At the PBE0 level, monoclinic Zn3MgSi4O12 [C2] (remark: doubtful: it includes the strain energy of another functional's geometry) shows a mixing enthalpy with respect to Ibam ZnSiO3 and Ibam MgSiO3 of -2.040 meV atom⁻¹.

According to PBEsol, Mg3ZnSi4O12 [C2] has a mixing enthalpy with respect to Ibam ZnSiO3 and Ibam MgSiO3 of -2.199 meV atom⁻¹.